DFT results

r2SCAN gives an O atom (bonded to 3 In; 3.28 Å from the defect) at an O vacancy holding one H (charge +1; as H on metal; the missing O was bonded to 3 In; nearest metals In at 2.2 Å, In at 2.2 Å, In at 3.0 Å, Zn at 3.2 Å and In at 3.7 Å) in low-density a-InGaZnO₄ model with ρ = 4.75 g·cm⁻³ (remark: such values missed their lab check; a learned potential made the glass; the sign means little, as η is near 1) a C_Q(¹⁷O) of -4.03 MHz and a quadrupolar asymmetry parameter ηQ of 0.96.